β-ZrF4(100) with one added ZrF4 unit, added Zr atom (originally bonded to 6 F) carrying 1 Br (the surface has 1 F fewer), 1.54 nm² cell by r2SCAN+rVV10 -> Bader charge of the Zr atom 2.73 e, outward displacement of the Zr atom 0.00 angstrom, length of the shortest bond between Zr and a surface atom 2.08 angstrom, remaining back-bond count of the Zr atom to the surface 4